First-principles data

Crystal; Space group; System; Functional; Remark; Result
PtTe2; P-3m1; -; PBE; -; average DOS within approximately ±0.4 eV of the Fermi level 0.377 states/eV per atom
costibite CoSbS; Pmn21; -; r2SCAN; -; average DOS within approximately ±0.4 eV of the Fermi level 0.146 states/eV per atom
Mo2Ta2CN3; P3m1, No. 156; -; PBEsol; -; average DOS within approximately ±0.4 eV of the Fermi level 0.315 states/eV per atom
Be24HfMn; C2/m, No. 12; Ge_Be defect (site 5 of 10), 1 in 24; PBE; -; "average DOS within approximately ±0.4 eV of the Fermi level 0.193 states/eV per atom; spin polarization ratio near the Fermi energy 0.06 %; net spin magnetisation per cell 2.047 μ_B; maximum atom-resolved spin moment 2.441 μ_B"
Hf2Au; I4/mmm, No. 139; Nb_Hf defect, 25% Nb; r²SCAN+rVV10; -; average DOS within approximately ±0.4 eV of the Fermi level 0.732 states/eV per atom
ordered Pd3Zn0.5Hg0.5; P-6m2, No. 187; -; PBEsol; doubtful; average DOS within approximately ±0.4 eV of the Fermi level 0.813 states/eV per atom
TaNbN; P31m, No. 157; C_N defect (site 2 of 2), 1 in 9; LDA; -; average DOS within approximately ±0.4 eV of the Fermi level 0.380 states/eV per atom
A15 V3Ir; Pm-3n; Ni substituting for Ir, 12.5% Ni; PBEsol; -; average DOS within approximately ±0.4 eV of the Fermi level 0.881 states/eV per atom
Ag6InSn; Pmm2, No. 25; neutral V_Ag defect (site 4 of 4), 32-atom cell; revPBE; -; average DOS within approximately ±0.4 eV of the Fermi level 0.305 states/eV per atom
HfWN; P31m; P substituting for N (site 2 of 2), 1 in 9; LDA; -; average DOS within approximately ±0.4 eV of the Fermi level 0.360 states/eV per atom
Ti3CN2; P-3m1; neutral C-on-N antisite, 24-atom cell; PBE; -; average DOS within approximately ±0.4 eV of the Fermi level 0.342 states/eV per atom
Ta3Te4S2; -; atomically thin sheet; PBEsol; -; average DOS within approximately ±0.4 eV of the Fermi level 0.518 states/eV per atom
AgIn; Pm, No. 6; Cd_Ag defect (next to 6 Ag and 6 In), 10% Cd; r2SCAN; -; average DOS within approximately ±0.4 eV of the Fermi level 0.314 states/eV per atom
TaMoC2; P-6m2, No. 187; Nb_Ta defect, 11.1% Nb; r2SCAN; -; average DOS within approximately ±0.4 eV of the Fermi level 0.506 states/eV per atom
TiTa2Nb2N5; C2/m, No. 12; O_N defect (next to 2 Nb, 3 Ta and 1 Ti), 5% O; PBEsol; -; average DOS within approximately ±0.4 eV of the Fermi level 0.362 states/eV per atom
nichromite (NiCr2O4); -; neutral O_i defect, 28-atom cell; PBEsol; -; "average DOS within approximately ±0.4 eV of the Fermi level 0.484 states/eV per atom; spin polarization ratio near the Fermi energy 83.91 %; net spin magnetisation per cell 14 μ_B; maximum atom-resolved spin moment 2.623 μ_B"
NbMoAl6; P4/mmm, No. 123; -; PBEsol; doubtful; average DOS within approximately ±0.4 eV of the Fermi level 0.387 states/eV per atom
ScS; Immm, No. 71; -; PBEsol; -; "average DOS within approximately ±0.4 eV of the Fermi level 0.507 states/eV per atom; direction-averaged ωp 6.782 eV; (ρλ)_avg over directions 8.531 10⁻¹⁶ Ω m²"
TaWS2Se2; P-6m2; As substituting for S, 25% As; vdW-DF-cx; -; average DOS within approximately ±0.4 eV of the Fermi level 0.426 states/eV per atom
K2WCl6; Fm-3m, No. 225; -; r2SCAN; doubtful; average DOS within approximately ±0.4 eV of the Fermi level 0.785 states/eV per atom
TaNb2Co8Ni; Pmm2; Mn substituting for Co (site 4 of 8), 6.25% Mn; LDA; -; "average DOS within approximately ±0.4 eV of the Fermi level 1.073 states/eV per atom; spin polarization ratio near the Fermi energy -6.03 %; maximum atom-resolved spin moment 1.474 μ_B"
HfTi2N3; P-3m1; Na substituting for Hf, 1 in 4; PBEsol; -; average DOS within approximately ±0.4 eV of the Fermi level 0.340 states/eV per atom
Ti6CN5; C2/m, No. 12; -; PBE; -; average DOS within approximately ±0.4 eV of the Fermi level 0.375 states/eV per atom
Nb4CN4; I4/m, No. 87; -; LDA; -; average DOS within approximately ±0.4 eV of the Fermi level 0.239 states/eV per atom
ordered Zr0.5Ti0.5H; Pmmm, No. 47; neutral V_Ti defect, 32-atom cell; PBEsol; -; average DOS within approximately ±0.4 eV of the Fermi level 0.601 states/eV per atom
VFeCo2N; Pmmm, No. 47; -; optB88-vdW; -; "average DOS within approximately ±0.4 eV of the Fermi level 1.124 states/eV per atom; spin polarization ratio near the Fermi energy -17.26 %; maximum atom-resolved spin moment 1.629 μ_B"
Li4CaCdGe2; R-3m; In substituting for Ca, 1 in 4; vdW-DF-cx; -; average DOS within approximately ±0.4 eV of the Fermi level 0.256 states/eV per atom
WMoS2Te2; Pm; Sb substituting for S (site 4 of 4), 25% Sb; r²SCAN+rVV10; -; average DOS within approximately ±0.4 eV of the Fermi level 0.327 states/eV per atom
AlB3P2Sb2; Cmm2; Zn substituting for B (next to 2 P and 2 Sb), 1 in 12; r2SCAN; -; average DOS within approximately ±0.4 eV of the Fermi level 0.139 states/eV per atom
Au2In2SnSb; Amm2, No. 38; -; optB88-vdW; -; average DOS within approximately ±0.4 eV of the Fermi level 0.407 states/eV per atom
TiSn2NbS8; P3m1, No. 156; As_S defect (site 2 of 8), 12.5% As; LDA; -; average DOS within approximately ±0.4 eV of the Fermi level 0.348 states/eV per atom
W3Ge2Si4; Fmm2, No. 42; -; TPSS; -; average DOS within approximately ±0.4 eV of the Fermi level 0.176 states/eV per atom